DFT results

Au$_4$In$_3$Sb$_3$ (P3m1, No. 156) by MACE-MPA-0 (machine-learned potential) -> incompressibility 66 GPa
InGa$_3$Al$_2$P$_6$ (C2, No. 5) by MACE-MPA-0 (machine-learned potential) -> incompressibility 83 GPa
Ta$_3$Mo$_5$ (I4/mmm, No. 139) by SevenNet-0 (machine-learned potential) -> incompressibility 226 GPa
TiAl$_8$ (I4/mmm, No. 139) by GGA-PBEsol -> incompressibility 93 GPa
CuHg$_2$GaS$_4$ (I$\bar{4}$, No. 82) by SevenNet-0 (machine-learned potential) -> incompressibility 58 GPa
KAgReBr$_3$Cl$_3$ (P1, No. 1) by MACE-MPA-0 (machine-learned potential) (remark: doubtful: it relaxed to a cell whose proportions differ from the given one's by over 8%) -> incompressibility 10 GPa
In$_3$Ga$_2$Te$_5$ (C2/m, No. 12) by MACE-MPA-0 (machine-learned potential) -> incompressibility 39 GPa
Ti$_2$CrMnO$_8$ (Cm, No. 8) by GGA-PBEsol -> incompressibility 193 GPa
Cd$_3$Hg$_2$STe$_4$ (R3m, No. 160) by Stillinger-Weber (force field) -> incompressibility 46 GPa
Ti$_4$CrN$_5$ (I4/mmm, No. 139) by GGA-PBEsol (remark: not the ground state) -> incompressibility 296 GPa
MgRh$_3$B (Pm$\bar{3}$m, No. 221) by HSE -> incompressibility 200 GPa
Ni$_5$As (C2/m, No. 12) by PET-OMat-S (machine-learned potential) -> incompressibility 176 GPa
Li$_4$Sr$_4$As$_3$P (Pm, No. 6) by GGA-PBEsol -> incompressibility 43 GPa
Cs$_2$MgBr$_4$ (I4/mmm, No. 139) by HSE -> incompressibility 15 GPa
Fe$_4$Co$_3$PtNi$_2$ (P4mm, No. 99) by r²SCAN -> incompressibility 202 GPa
SrGaP (Pnma) by GGA-PBEsol -> incompressibility 48 GPa